DFT results

Formula & Case & Method & Remark & Result \\
\hline
reaction Ru(CH2CHCH2)2(cod)* → Ru(CH2CHCH2)(CH2CCH2)(cod)* + H* on Ru(0001) precovered with 7.5 CO per nm² & 1.59 nm² cell, cod: 1,5-cyclooctadiene & optB88-vdW//rev-vdW-DF2 & the same calculation in rev-vdW-DF2 missed its lab check on clean surfaces' barriers; any barrier to entering the layer is left out & E_TS relative to the gas-phase reactant -1.07 eV \\
reaction Mo(N(CH3)2)4* → Mo(CH3NCH2)(N(CH3)2)3* + H* on Si-terminated tetragonal MoSi2(112) precovered with 4.8 H per nm² & 1.65 nm² of surface per periodic cell & rev-vdW-DF2 & this method missed its lab check on clean surfaces' barriers; the surface itself rearranges; any barrier to entering the layer is left out & E_TS relative to the gas-phase reactant -2.24 eV \\
the reaction N2H4* → 2 NH2* on Ir(211) precovered with 1.6 (EtCp) per nm² & 1.82 nm² cell & r2SCAN+rVV10//rev-vdW-DF2 & the same calculation in rev-vdW-DF2 missed its lab check on clean surfaces' barriers; any barrier to entering the layer is left out & E_TS relative to the gas-phase reactant -1.62 eV \\
reaction Rh(EtCp)(cod)* → Rh(cod)* + (EtCp)* on Rh(111) precovered with 5.7 CO per nm² & 1.57 nm² cell, cod: 1,5-cyclooctadiene & RPBE//rev-vdW-DF2 & any barrier to entering the layer is left out; the saddle is mainly another motion than the bond's breaking & E_TS relative to the gas-phase reactant 0.23 eV \\
MoO2I2(ads) → MoOI2(ads) + O(ads) on Mo(110) at a NH precoverage of 10.7 nm⁻² & 1.12 nm² of surface per periodic cell & optB88-vdW//rev-vdW-DF2 & the same calculation in rev-vdW-DF2 missed its lab check on clean surfaces' barriers; the saddle has no imaginary mode on a rigid slab; the layer rearranges into a higher form than its reference, and a lower one may exist & E_TS relative to the gas-phase reactant -2.68 eV; E_TS(covered) − E_TS(clean), both relative to the gas phase 3.07 eV \\
the reaction Al(CH3)2Cl* → Al(CH3)Cl* + CH3* on Al-terminated γ-TiAl(110) precovered with 17.5 F per nm² & 1.37 nm² cell & rev-vdW-DF2 & this method missed its lab check on clean surfaces' barriers; the layer has a lower arrangement that the search missed; the barrier may be too high, as the path starts above the reactants' lowest state; the surface itself rearranges; the search may have missed a lower arrangement of the layer; may include a further rebuilding of the surface; any barrier to entering the layer is left out; DFT didn't follow the whole path & E_TS relative to the gas-phase reactant -0.11 eV \\
the reaction Al(CH3)2Cl* → Al(CH3)2* + Cl* on Al-terminated Al3Ta(110) precovered with 5.7 I per nm² & 1.4 nm² cell & r2SCAN+rVV10//rev-vdW-DF2 & the same calculation in rev-vdW-DF2 missed its lab check on clean surfaces' barriers; the layer rearranges into a higher form than its reference, and a lower one may exist; any barrier to entering the layer is left out & E_TS relative to the gas-phase reactant -0.39 eV \\
the reaction Si2Cl6* → SiCl2SiCl3* + Cl* on Co/Si-terminated CoSi(100) precovered with 2.6 CH2CHCH2 per nm² & 1.17 nm² cell & rev-vdW-DF2 & this method missed its lab check on clean surfaces' barriers & E_TS relative to the gas-phase reactant -1.26 eV; E_TS(covered) − E_TS(clean), both relative to the gas phase 0.32 eV \\
elementary step cyclo[C(CH3)CH2CH2CH2CH]* → cyclo[C(CH3)CH2CH2CHCH]* + H* on Si-terminated HfSi (210), axes b < c < a & - & RPBE//rev-vdW-DF2 & - & E_TS relative to the gas-phase reactant 1.18 eV \\
Co(CH2CHCH2)(CO)3* → Co(CH2CHCH)(CO)3* + H* over Si-terminated CoSi2(111) in the presence of 5.4 CH3 per nm² & 1.49 nm² of surface per periodic cell & optB88-vdW//rev-vdW-DF2 & the same calculation in rev-vdW-DF2 missed its lab check on clean surfaces' barriers; the surface itself rearranges; any barrier to entering the layer is left out & E_TS relative to the gas-phase reactant -0.35 eV \\